Calculated properties

With r²SCAN, we obtain for Ag3Ga2Mg2 (No. 12) an average volume of magnesium atoms by Bader partitioning of 7.3 Å^3, an average volume of silver atoms by Bader partitioning of 21.8 Å^3 and an average volume of gallium atoms by Bader partitioning of 25.2 Å^3. With r²SCAN, we obtain for Cu2La2Si (No. 65) an average volume of lanthanum atoms by Bader partitioning of 22.5 Å^3, an average volume of copper atoms by Bader partitioning of 19.1 Å^3 and an average volume of silicon atoms by Bader partitioning of 27.1 Å^3. With r²SCAN, we obtain for brownmillerite GaO5ScSr2 an average volume of strontium atoms by Bader partitioning of 16.7 Å^3, an average volume of scandium atoms by Bader partitioning of 8.2 Å^3, an average volume of gallium atoms by Bader partitioning of 9.5 Å^3 and an average volume of oxygen atoms by Bader partitioning of 15.3 Å^3. Calculations on Ba4HfO6 (No. 167) with r²SCAN yield an average volume of barium atoms by Bader partitioning of 24.5 Å^3, an average volume of hafnium atoms by Bader partitioning of 9.9 Å^3 and an average volume of oxygen atoms by Bader partitioning of 15.6 Å^3.